When a ferroelectric o-phase (Pca21) Hf₀.₅Zr₀.₅O₂ (001) layer between two grounded W (110) contacts (film 8 cation planes thick, ordered alloying, bcc W at the film's in-plane lattice constant, sharp monodomain, cubic fluorite reference for P, Pt monolayer substituting the top electrode's film-side first plane, polarization pointing from the top interface toward the bottom) is calculated with PBEsol on r²SCAN+rVV10 geometries (remark: not checked against measurements; an electrode reconstructed), the top-interface electron barrier change from the unmodified interface is 0.67 eV.
When a ferroelectric o-phase (Pca21) Hf₀.₅Zr₀.₅O₂ (111) layer between two grounded Ru (0001) contacts (6 cation planes, ordered alloy film, hcp Ru strained in-plane to the film, monodomain with abrupt interfaces, P from cubic fluorite, top electrode's first atomic layer swapped entirely for W, down-polarized (away from the top interface)) is calculated with TASK on r²SCAN+rVV10 geometries (remark: not checked against measurements), the top-interface electron barrier change from the unmodified interface is -0.31 eV.
We ran TASK on r²SCAN+rVV10 geometries on a ferroelectric o-phase (Pca21) Hf₀.₅Zr₀.₅O₂ (001) layer between two grounded Mo (110) contacts (film 8 cation planes thick, ordered alloying, bcc Mo at the film's in-plane lattice constant, sharp monodomain, cubic fluorite reference for P, Nb monolayer substituting the top electrode's film-side first plane, polarization pointing from the top interface toward the bottom) (remark: not checked against measurements) and found that its top-interface electron barrier change from the unmodified interface is -0.56 eV.